First-principles data

* gas-phase dissociative electron attachment e⁻ + SbMe2(tBu) → SbMe2 + tBu⁻: B2GP-PLYP-D3(BJ)//ωB97X-D3(BJ) (remark: not checked against measurements) reaction threshold energy from thermochemistry at 0 K 2.30 eV
* hafnium zirconate (Pc), Pt incorporated on the Hf sublattice (PtHf), polar orthorhombic phase, Hf and Zr in alternate (001) planes, charge -1, spin 1/2, about C1 symmetry, nucleus: O with 1 Hf at 2.03 Å and 2 Zr at 2.03 to 2.13 Å, 2.81 Å from the atom with the most spin: DD-PBE0 on HSE06 geometries isotropic hyperfine interaction with the oxygen-17 nucleus -14.9 MHz, ¹⁷O dipolar hyperfine coupling T (A∥ = a_iso + 2T) -2.85 MHz, ¹⁷O NQCC 0.85 MHz, spin-up minus spin-down electron count in the atom's Voronoi cell 0.023 electrons